Computed values

| Formula | Case | Functional | Remark | Result |
|---|---|---|---|---|
| monoclinic hafnium oxide | C-H pair (C(O)–H(i)), charge state -1, 4-fold coordinated O site, C1 symmetry | PBEsol at r2SCAN's lattice | - | bond length r(C–H) in the defect centre 1.124 Å |
| amorphous SiO2 with 4.1 OH per nm² | C atom (in C7H18NSi, which has no bond to the surface; bonded to 2 H and 2 C; one of 2 alike) of reacted trimethyl(pyrrolidino)silane (turned into C7H18NSi (with H from the slab, with no bond to the surface)), coverage 0.69 per nm² | r2SCAN+rVV10 | one small patch, and a learned potential made the glass; the surface is metastable, as it has a lower form; other products may be lower | r(C-H) 1.09 Å; smallest bonded C–C distance 1.52 Å; C-C bond length (max) 1.53 Å; height z (z = 0 at the top heavy atom of the adsorbate-free surface) -0.6 Å |
| clean α-Al2O3(0001) | C atom (bonded to 3 H and C; one of 4 alike) of intact adsorbed SiH3(NiPr2), surface coverage 0.73 nm⁻² | r2SCAN+rVV10 | at best metastable, as a reacted form is lower | r(C-H) 1.09 Å; length of the C–C bond 1.52 Å; height z (z = 0 at the top heavy atom of the adsorbate-free surface) 2.7 Å |
| adsorbate-free Ru(0001) | C atom (in C12H13Ru; bonded to H and 2 C, and to 2 Ru of the surface; one of 2 alike) of reacted (benzene)(1,3-cyclohexadiene)ruthenium (split into C12H13Ru (on Ru) and H (on Ru)), surface coverage 0.99 nm⁻² | r2SCAN+rVV10 | other products may be lower | r(C-H) 1.14 Å; smallest bonded C–C distance 1.45 Å; C-C bond length (max) 1.47 Å; shortest adsorbate–surface C–Ru distance 2.14 Å; longest C–Ru bond length to the surface 2.36 Å; height z (z = 0 at the top heavy atom of the adsorbate-free surface) 1.9 Å |
| Ir(111), with a quarter layer of O in fcc hollows (2×2) | C atom (bonded to H and 2 C, and to Ir of the surface; one of 4 alike) of intact adsorbed aniline, coverage 0.98 per nm² | r2SCAN+rVV10 | a bond of the surface opens | r(C-H) 1.09 Å; length of the C–C bond 1.47 Å; C–Ir bond length to the surface 2.13 Å; height z (z = 0 at the top heavy atom of the adsorbate-free surface) 0.8 Å |
| Si(100)-(2×1), with one NH2 and one H on each dimer, and every NH2 on the same side of the row | C atom (bonded to 3 H and In; one of 3 alike) of intact adsorbed InMe3, coverage 0.85 per nm² | r2SCAN+rVV10 | - | r(C-H) 1.09 Å; r(C-In) 2.20 Å; height z (z = 0 at the top heavy atom of the adsorbate-free surface) 1.7 Å |
| Mo(110)-(2×1) with 0.5 ML of O in threefold hollow sites | C atom (bonded to H, 2 C and Ru; one of 6 alike) of intact adsorbed (benzene)(1,3-cyclohexadiene)ruthenium, surface coverage 0.89 nm⁻² | r2SCAN+rVV10 | partly dissociated, with a bond stretched by over 18%; at best metastable, as a reacted form is lower | r(C-H) 1.08 Å; length of the C–C bond 1.42 Å; r(C-Ru) 2.17 Å; height z (z = 0 at the top heavy atom of the adsorbate-free surface) 2.1 Å |
| gaseous (3-aminopropyl)triethoxysilane (APTES) | C atom (bonded to 3 H and C; one of 3 alike), molecule in vacuo | r2SCAN+rVV10 | - | r(C-H) 1.09 Å; length of the C–C bond 1.51 Å |
| bare C54-TiSi2(001) | C atom (bonded to H and 2 C; 3.3 Å above the adsorbate-free surface's top heavy atom) of intact adsorbed pyridine, coverage 0.64 per nm² | r2SCAN+rVV10 | the thin slab distorts; the surface is metastable, as it has a lower form | r(C-H) 1.08 Å; smallest bonded C–C distance 1.36 Å; C-C bond length (max) 1.43 Å |
| gaseous tris(dimethylamido)aluminium dimer ([Al(NMe2)3]2) | C atom (bonded to 3 H and N; C-N 1.48 Å; one of 4 alike), molecule in vacuo | r2SCAN+rVV10 | - | r(C-H) 1.09 Å |
| hydroxylated wurtzite ZnO(0001), with 5.6 bridging OH per nm² | C atom (in C4H10Ga; bonded to 2 H, C and Ga; one of 2 alike) of the adsorbed product of the step O-H* + GaEt3 → O-GaEt2* + C2H6, coverage 0.92 per nm² | r2SCAN+rVV10 | the slab has an unscreened polarization field; the product may have lower forms | r(C-H) 1.09 Å; length of the C–C bond 1.53 Å; r(C-Ga) 1.98 Å; height z (z = 0 at the top heavy atom of the adsorbate-free surface) 2.6 Å |
| CoSi2(111) without adsorbates, its outer trilayer consisting of one Co plane between two Si planes | C atom (in C3H9Si; bonded to 3 H and Si; one of 3 alike) of reacted SiHMe3 (split into C3H9Si (on Co) and H (on Co and Si)), surface coverage 0.91 nm⁻² | r2SCAN+rVV10 | other products may be lower | r(C-H) 1.09 Å; r(C-Si) 1.89 Å; height z (z = 0 at the top heavy atom of the adsorbate-free surface) 2.8 Å |
| NH2- and NH-covered beta-phase Si3N4(0001) (6.0 and 6.0 per nm², respectively) | C atom (in C7H9Ru; bonded to H, 2 C and Ru; one of 4 alike) of the adsorbed product of the step N-H* + Ru(EtCp)2 → N-Ru(EtCp)* + EtCpH, surface coverage 0.67 nm⁻² | r2SCAN+rVV10 | the product may have lower forms | r(C-H) 1.08 Å; smallest bonded C–C distance 1.42 Å; C-C bond length (max) 1.45 Å; r(C-Ru) 2.17 Å; height z (z = 0 at the top heavy atom of the adsorbate-free surface) 2.9 Å |
| clean NiAl(110) | C atom (bonded to 3 H and N; C-N 1.44 Å) of intact adsorbed Al(NMe2)3, surface coverage 1.08 nm⁻² | r2SCAN+rVV10 | - | r(C-H) 1.10 Å; height z (z = 0 at the top heavy atom of the adsorbate-free surface) 3.3 Å |
| adsorbate-free Cu(111) | C atom (bonded to H and 2 N) of intact adsorbed imidazole, surface coverage 1.14 nm⁻² | r2SCAN+rVV10 | - | r(C-H) 1.08 Å; smallest bond length d(C–N) 1.32 Å; largest bond length d(C–N) 1.35 Å; height z (z = 0 at the top heavy atom of the adsorbate-free surface) 2.9 Å |
| a-InGaZnO4 (6.9 OH/nm²) | C atom (bonded to 3 H and N; one of 2 alike) of intact adsorbed HNMe2, surface coverage 0.86 nm⁻² | r2SCAN+rVV10 | one small patch, and a learned potential made the glass; the surface is metastable, as it has a lower form | r(C-H) 1.09 Å; r(C-N) 1.47 Å; height z (z = 0 at the top heavy atom of the adsorbate-free surface) 0.2 Å |